Calculated properties

Q: What does r2SCAN give for Ba2MgAg3Al4 (space group P-4m2)?
A: The nearest neighbours (Ag–Al) is 2.70 Å, the nearest neighbours (Mg–Al) is 2.80 Å and the nearest neighbours (Ba–Al) is 3.54 Å.

Q: What does r2SCAN give for YFe9Al2 (space group P4/mbm)?
A: The nearest neighbours (Fe–Fe) is 2.41 Å, the nearest neighbours (Fe–Al) is 2.66 Å and the nearest neighbours (Y–Fe) is 3.05 Å.

Q: What does r2SCAN give for PbMgHg2F8 (space group P2/m)?
A: The nearest neighbours (Mg–F) is 2.01 Å, the nearest neighbours (Hg–F) is 2.29 Å and the nearest neighbours (Pb–F) is 2.46 Å.

Task: estimate the r2SCAN+rVV10 result for PdPt3S8 (space group R-3m).
Answer: nearest neighbours (Pt–S) 2.38 Å and nearest neighbours (Pd–S) 2.39 Å

Q: What does r2SCAN give for Rh3PdB2 (space group Pm)?
A: The nearest neighbours (Rh–B) is 2.04 Å and the nearest neighbours (Pd–B) is 2.18 Å.

Q: What does r2SCAN+U give for LiZnFeF6 (space group P321)?
A: The nearest neighbours (Fe–F) is 1.93 Å, the nearest neighbours (Li–F) is 1.98 Å and the nearest neighbours (Zn–F) is 2.00 Å.

Task: estimate the r2SCAN result for Ca2NbNi3As4 (space group P-4m2).
Answer: nearest neighbours (Ni–As) 2.37 Å, nearest neighbours (Nb–As) 2.56 Å and nearest neighbours (Ca–As) 3.10 Å

Q: What does r2SCAN give for Co2Sn3Te3 (space group R-3)?
A: The nearest neighbours (Co–Sn) is 2.51 Å and the nearest neighbours (Co–Te) is 2.53 Å.